Calculated properties

Q: What does GGA-PBEsol give for CsSbSe2 (space group R3m)?
A: The lowest optical phonon frequency at Γ (imaginary shown as negative) is 46.98 cm-1.